cubic CuPdHfMg (space group F-43m, no. 216)
functional: DFT-r2SCAN
mean Mg Bader volume: 5.6 Å³
mean Hf Bader volume: 14.7 Å³
mean Pd Bader volume: 25.6 Å³
mean Cu Bader volume: 19.8 Å³

orthorhombic Al2CuLa (space group Cmcm, no. 63)
functional: DFT-r2SCAN
La 5d projected DOS at the Fermi level (states/eV per La atom): 1.11
La 4f projected DOS at the Fermi level (states/eV per La atom): 0.073
Cu 3d projected DOS at the Fermi level (states/eV per Cu atom): 0.13
Al 3p projected DOS at the Fermi level (states/eV per Al atom): 0.48

hexagonal Sn2Al3ZnCa3 (space group P-62m, no. 189)
functional: DFT-r2SCAN
shear modulus of elasticity: 35.8 GPa
modulus of elasticity: 88.0 GPa
negative ratio of transverse to axial strain: 0.23
mass density: 4.00 g/cm³
inverse volume compressibility: 54.3 GPa
A_U: 0.26

Pd7Au (space group Fm-3m)
functional: DFT-r2SCAN
formation enthalpy: -0.02 eV per atom

triclinic C12H14CoN4O6 (space group P-1, no. 2)
functional: DFT-HSE06
theoretical minimum vertical gap between the valence and conduction bands: 3.18 eV

monoclinic Cd2CaTeO6 (space group P2_1/c, no. 14)
functional: DFT-r2SCAN
number of electrons in occupied 4d states per Cd atom: 9.9
occupied Cd 4d band center relative to the valence band maximum: -6.29 eV
number of electrons in occupied 5s states per Te atom: 0.7
occupied Te 5s band center relative to the valence band maximum: -9.02 eV
number of electrons in occupied 5p states per Te atom: 1.2
occupied Te 5p band center relative to the valence band maximum: -4.82 eV

orthorhombic CoV2Si (space group Ama2, no. 40)
functional: DFT-r2SCAN
remark: metallic, and in good metals electrons carry most of the heat
Pugh ratio (K/G): 2.00
P-wave velocity V_P: 7.31 km s⁻¹
v_t: 4.00 km s⁻¹
Debye velocity: 4.46 km s⁻¹
Debye temperature θ_D: 582 K
minimum lattice thermal conductivity: 1.6 W m⁻¹ K⁻¹

orthorhombic Al5Mg7Ca (space group Imm2, no. 44)
functional: DFT-r2SCAN
number of electrons per f.u. not assigned to any atom: 0.63

hexagonal Sn6SiO8 (space group P6_3mc, no. 186)
functional: r2SCAN shifted to the HSE06 gap
refractive index perpendicular to the c axis at 589 nm: 2.46
c-axis refractive index at 589 nm: 2.36

orthorhombic LaHP2O7·3H2O (space group Aea2, no. 41)
functional: r2SCAN+rVV10
hole DOS effective mass: 4.1 m_0
effective density of states in the valence band at room temperature: 2e+20 cm⁻³
energy separation between the two highest valence bands: 0.03 eV

orthorhombic AlGeI (space group Cmcm, no. 63)
functional: r2SCAN+rVV10
hole effective mass along [100]: 0.13 m_0
hole effective mass along b: 2.1 m_0
m_h* along c: 2.2 m_0

La2Pt3 (space group Cmce)
functional: DFT-r2SCAN
C_abs/V of a small sphere in water (400–700 nm): 13 μm²/μm³
C_abs/V of a small sphere in water (700–1350 nm): 6.2 μm²/μm³

monoclinic In3ErDy2Te6 (space group C2/m, no. 12)
functional: DFT-HSE06
remark: 4f levels left out
theoretical bandgap energy: 0.18 eV

tetragonal InPtRhZr (space group I-4m2, no. 119)
functional: DFT-r2SCAN
imaginary dielectric function ε_2 (interband only) at 3 eV: 20
imaginary dielectric function ε_2 (interband only) at 5 eV: 13

monoclinic Mg3Ca2Si4 (space group C2/m, no. 12)
functional: DFT-r2SCAN
number of electrons in occupied 3p states per Si atom: 3.9
occupied Si 3p band center relative to the Fermi level: -3.17 eV

monoclinic SnLa4As2S (space group P2/m, no. 10)
functional: r2SCAN+rVV10
B_0: 66 GPa